compound, system, functional, remark, lowest principal static permittivity, middle principal static permittivity, highest principal static permittivity
"TiO₂:Lu,Ta (rutile, 1 Lu_Ti + 1 Ta_Ti in 8 f.u.)", "lowest arrangement found, stress-free, space group Cm, the ideal rutile cell's axes a ≤ b, single domain at 0 K and fixed strain", GGA-PBEsol, "the same calculation in r2SCAN+rVV10 missed its lab check; a very soft mode makes the permittivity uncertain along one axis; functionals disagree over twofold along one direction; the cell is polar, so this may be a frozen ferroelectric's response; its symmetry isn't settled; undoped rutile TiO2 comes out much too soft", 103, 119, 2120
Ruddlesden-Popper phase Sr₅Ti₄O₁₃, "(001) film at -0.5% biaxial strain, space group Ccce, the ideal Ruddlesden-Popper cell's axes a ≤ b, single domain at 0 K and fixed strain", LDA, the same calculation in r2SCAN+rVV10 missed its lab check, 47.5, 158, 168
"(Mg, Ta) co-doped SrTiO₃ perovskite (1 Mg and 2 Ta on Ti sites per 4 f.u.)", "lowest arrangement found, stress-free, space group P-1, pseudocubic axes a ≤ b ≤ c, single domain at 0 K and fixed strain", r2SCAN+rVV10 with PBEsol's Born charges and ε∞, this method missed its lab check; functionals disagree over twofold along one direction; its symmetry isn't settled; omits the quantum motion that keeps real SrTiO3 non-polar, 130, 186, 209
(001)-stacked superlattice of perovskite-structured SrTiO₃ and CaHfO₃, "1 and 1 cation planes in turn, stress-free, space group Pc, pseudocubic axes a ≤ b, single domain at 0 K and fixed strain", r2SCAN+rVV10 with PBEsol's Born charges and ε∞, "this method missed its lab check; the cell is polar, so this may be a frozen ferroelectric's response; omits the quantum motion that keeps real SrTiO3 non-polar", 30.6, 46.6, 56.7
"Lu-doped, O-deficient anatase TiO₂ (2 Lu_Ti + 1 V_O in 12 f.u.)", "lowest arrangement found, stress-free, space group P1, the ideal anatase cell's axes a ≤ b, single domain at 0 K and fixed strain", GGA-PBEsol, the same calculation in r2SCAN+rVV10 missed its lab check, 20.7, 33.0, 53.8
perovskite polymorph of SrTiO₃, "(110) film clamped to the lattice of CaRuO3, space group Imma, pseudocubic axes a ≤ b, single domain at 0 K and fixed strain", LDA, the same calculation in r2SCAN+rVV10 missed its lab check; functionals disagree over twofold along one direction; functionals disagree on whether it's polar; omits the quantum motion that keeps real SrTiO3 non-polar, 96.2, 422, 437
perovskite polymorph of CaZrO₃, "(110) film at 0% biaxial strain, space group P-1, pseudocubic axes a ≤ b, single domain at 0 K and fixed strain", r2SCAN+rVV10 with PBEsol's Born charges and ε∞, not checked against measurements, 28.5, 30.5, 56.6
"La-doped, O-deficient anatase TiO₂ (2 La_Ti + 1 V_O in 8 f.u.)", "lowest arrangement found, stress-free, space group P1, the ideal anatase cell's axes a ≤ b, single domain at 0 K and fixed strain", LDA, the same calculation in r2SCAN+rVV10 missed its lab check; the anatase cell is probably only metastable; the anatase cell is partly reconstructed, 14.5, 17.3, 23.2
a (110) superlattice of rutile TiO2 and SnO2, "3 and 1 cation planes in turn, stress-free, space group P1, the ideal rutile cell's axes a ≤ b, single domain at 0 K and fixed strain", LDA, "the same calculation in r2SCAN+rVV10 missed its lab check; the rutile cell can't hold a distortion that may lower it; the cell is polar, so this may be a frozen ferroelectric's response; undoped rutile TiO2 comes out much too soft", 45.2, 53.0, 560
(001)-stacked superlattice of perovskite-structured SrTiO₃ and BaTiO₃, "1 and 1 cation planes in turn, stress-free, space group Cm, pseudocubic axes a ≤ b, single domain at 0 K and fixed strain", r2SCAN+rVV10 with PBEsol's Born charges and ε∞, "this method missed its lab check; functionals disagree over twofold along one direction; the cell is polar, so this may be a frozen ferroelectric's response; omits the quantum motion that keeps real SrTiO3 non-polar", 60.3, 126, 134
"TiO₂:Al,H (rutile, 1 Al_Ti + 1 H_i in 8 f.u.)", "lowest arrangement found, stress-free, space group P1, the ideal rutile cell's axes a ≤ b, single domain at 0 K and fixed strain", r2SCAN+rVV10 with PBEsol's Born charges and ε∞, this method missed its lab check; undoped rutile TiO2 comes out much too soft, 71.1, 88.8, 131
"TiO₂ (rutile phase, 8-f.u. supercell, 4 Ti replaced with Hf)", "one quasi-random cell, stress-free, space group Cm, the ideal rutile cell's axes a ≤ b, single domain at 0 K and fixed strain", r2SCAN+rVV10 with PBEsol's Born charges and ε∞, "this method missed its lab check; the cell is polar, so this may be a frozen ferroelectric's response; undoped rutile TiO2 comes out much too soft", 35.3, 68.1, 102
"rutile-structured TiO₂ with Al-for-Ti and F-for-O substitutions (1 and 1, respectively, per 16-f.u. supercell)", "lowest arrangement found, stress-free, space group Cm, the ideal rutile cell's axes a ≤ b, single domain at 0 K and fixed strain", r2SCAN+rVV10 with PBEsol's Born charges and ε∞, "this method missed its lab check; the cell is polar, so this may be a frozen ferroelectric's response; undoped rutile TiO2 comes out much too soft", 139, 153, 325
"TiO₂:Al (rutile, 2 Al_Ti + 1 V_O in 16 f.u.)", "lowest arrangement found, (001) film at -1% biaxial strain, space group Fmm2, the ideal rutile cell's axes a ≤ b, single domain at 0 K and fixed strain", r2SCAN+rVV10 with PBEsol's Born charges and ε∞, "this method missed its lab check; the rutile cell can't hold a distortion that may lower it; a very soft mode makes the permittivity uncertain normal to the film; functionals disagree on whether it's polar; the cell is polar, so this may be a frozen ferroelectric's response; undoped rutile TiO2 comes out much too soft", 58.8, 95.6, 433
"TiO₂:Mg (rutile, 1 Mg_Ti + 1 V_O in 8 f.u.)", "lowest arrangement found, (001) film at +2% biaxial strain, space group Cm, the ideal rutile cell's axes a ≤ b, single domain at 0 K and fixed strain", LDA, the same calculation in r2SCAN+rVV10 missed its lab check; functionals disagree on whether it's polar; undoped rutile TiO2 comes out much too soft, 63.1, 77.1, 110
perovskite SrHfO3 with 1 Y for Hf and 1 Nb for Hf in 8 formula units, "lowest arrangement found, stress-free, space group P-1, pseudocubic axes a ≤ b ≤ c, single domain at 0 K and fixed strain", r2SCAN+rVV10 with PBEsol's Born charges and ε∞, this method missed its lab check, 29.0, 39.0, 48.5
8-formula-unit anatase TiO₂ cell containing 2 Sb_Ti and 2 N_O, "lowest arrangement found, stress-free, space group Pmm2, the ideal anatase cell's axes a ≤ b, single domain at 0 K and fixed strain", LDA, "the same calculation in r2SCAN+rVV10 missed its lab check; functionals disagree over twofold along one direction; functionals disagree on whether it's polar; the cell is polar, so this may be a frozen ferroelectric's response", 20.2, 40.7, 70.6
"CaTiO₃ in the perovskite structure with 1 Ga and 1 F substituting for Ti and O, respectively, per 8 f.u.", "lowest arrangement found, stress-free, space group P1, pseudocubic axes a ≤ b ≤ c, single domain at 0 K and fixed strain", GGA-PBEsol, "the same calculation in r2SCAN+rVV10 missed its lab check; functionals disagree on how polar it is; the cell is polar, so this may be a frozen ferroelectric's response; r2SCAN+rVV10 overestimates undoped CaTiO3's permittivity", 119, 141, 166
perovskite BaTiO3, "stress-free, space group R3m, pseudocubic axes a ≤ b ≤ c, single domain at 0 K and fixed strain", r2SCAN+rVV10 with PBEsol's Born charges and ε∞, "this method missed its lab check; the cell is polar, so this may be a frozen ferroelectric's response", 29.2, 58.3, 59.2
"TiO₂:Al (rutile, 2 Al_Ti + 1 V_O in 16 f.u.)", "lowest arrangement found, (101) film clamped to the lattice of IrO2, space group P1, the ideal rutile cell's axes, single domain at 0 K and fixed strain", GGA-PBEsol, "the same calculation in r2SCAN+rVV10 missed its lab check; the rutile cell can't hold a distortion that may lower it; a very soft mode makes the permittivity uncertain normal to the film; functionals give different space groups; for one orientation of the dopants; the cell is polar, so this may be a frozen ferroelectric's response; undoped rutile TiO2 comes out much too soft", 68.2, 136, 560
perovskite SrTiO3 with 1 Al for Ti and 1 interstitial H in 4 formula units, "lowest arrangement found, stress-free, space group P1, pseudocubic axes a ≤ b ≤ c, single domain at 0 K and fixed strain", r2SCAN+rVV10 with PBEsol's Born charges and ε∞, "this method missed its lab check; a very soft mode makes the permittivity uncertain along one axis; the cell is polar, so this may be a frozen ferroelectric's response; omits the quantum motion that keeps real SrTiO3 non-polar", 47.3, 66.0, 381
"Er-doped, O-deficient anatase TiO₂ (2 Er_Ti + 1 V_O in 12 f.u.)", "lowest arrangement found, stress-free, space group P1, the ideal anatase cell's axes a ≤ b, single domain at 0 K and fixed strain", GGA-PBEsol, "the same calculation in r2SCAN+rVV10 missed its lab check; the cell is polar, so this may be a frozen ferroelectric's response", 20.7, 31.0, 55.1
Ca-doped SrTiO₃ perovskite (4 Ca replacing Sr per 8 f.u.), "one quasi-random cell, (110) film at +2% biaxial strain, space group P1, pseudocubic axes a ≤ b, single domain at 0 K and fixed strain", GGA-PBEsol, "the same calculation in r2SCAN+rVV10 missed its lab check; the perovskite cell's tilts and polarity may come from its cation order; for one orientation of the dopants; the cell is polar, so this may be a frozen ferroelectric's response; omits the quantum motion that keeps real SrTiO3 non-polar", 37.2, 99.8, 176